Formula	Symmetry	Theory	Result
S1 Sc4 Si1 Te2	P2/m	HSE06	theoretical E_g (with SOC) 0.00 eV
Sc3Co2Pt	P4/mmm	r2SCAN	nearest-neighbour bond length d(Sc–Co) 2.71 Å; nearest-neighbour bond length d(Sc–Pt) 2.82 Å
C₃H₁₀NO₅P	P2₁/c	r2SCAN+rVV10	formation energy -0.81 eV atom⁻¹
Cu1 Gd3 In2 Mg3	P-62m	r2SCAN	nearest-neighbour bond length d(Mg–Cu) 2.86 Å; nearest-neighbour bond length d(Mg–In) 2.95 Å; nearest-neighbour bond length d(Gd–Cu) 3.04 Å
Cd2 Cl1 F3	Cmcm	r2SCAN with spin–orbit coupling	r2SCAN+SOC band gap 3.32 eV
Ag1 Hg1 O4 P1	Fdd2	r2SCAN	electric field gradient V_zz at Ag -15.4 ×10²¹ V/m²; electric field gradient asymmetry η at the silver nucleus 0.18; electric field gradient V_zz at P -1.90 ×10²¹ V/m²; electric field gradient asymmetry η at the phosphorus nucleus 0.86
LiLa2Fe2Po2O12	P3	r2SCAN+U	hole eff. mass (ab plane) 33 m_0
Cl8 Rb1 Sn2 Ti1	P-1	r2SCAN+U+rVV10	valence-band effective DOS at 300 K 1.6e+20 cm⁻³; splitting between the top valence band and the next same-spin band 0.86 eV; magnitude of the VBM offset between spin channels 0.89 eV